Calculated properties

isolated system of one neutral lanthanum atom and one neutral rhenium atom, zero of energy at infinitely separated atoms, lowest electronic state obtained; scalar-relativistic CCSD(T) (remark: not checked against measurements; lacks spin-orbit coupling, which matters here); interaction energy ΔE_int at 1.1 Å 196.3 eV; interaction energy ΔE_int at 1.2 Å 121.7 eV; interaction energy ΔE_int at 1.3 Å 74.99 eV; interaction energy ΔE_int at 1.4 Å 45.43 eV; interaction energy ΔE_int at 1.5 Å 26.61 eV; interaction energy ΔE_int at 1.6 Å 14.68 eV
isolated system of one neutral lutetium atom and one neutral lead atom, zero of energy at infinitely separated atoms, lowest electronic state obtained; scalar-relativistic Hartree-Fock (remark: not checked against measurements); interaction energy ΔE_int at 0.45 Å 7712.7 eV; interaction energy ΔE_int at 0.5 Å 5407.2 eV; interaction energy ΔE_int at 0.6 Å 2759.9 eV; interaction energy ΔE_int at 0.7 Å 1527.6 eV; interaction energy ΔE_int at 0.8 Å 886.0 eV; interaction energy ΔE_int at 0.9 Å 533.8 eV